First-principles data

| Crystal | Space group | Theory | Theoretical band-gap energy [eV] |
|---|---|---|---|
| monoclinic Li₂ThSnSe₄ (lithium thorium tin selenide) | P2/m, No. 10 | r2SCAN | 1.11 |
| tetragonal CsCuGe₂ (cesium copper germanide) | P4₂/mmc, No. 131 | RS-DDH | 1.59 |